compound & symmetry & theory & remark & energy of mixing from TiV2Mn and HfV2Mn in the Immm structure [meV/atom] \\
\hline
Hf$_2$TiV$_6$Mn$_3$ & Immm, orthorhombic & r²SCAN-L & doubtful: it includes the strain energy of another functional's geometry & 4.158 \\